{"compound": "c-boron arsenide", "system": "Ni atom occupying a B lattice site (Ni_B), lowest-energy configuration for each charge state", "method": "r2SCAN", "remark": "not checked against measurements", "charge-state transition level (0/-1) referenced to the VBM [eV]": 0.56, "pressure derivative of the (0/-1) level position above the valence-band maximum [meV/GPa]": 0, "rate of change with pressure of EC − ET for the (0/-1) level [meV/GPa]": -7}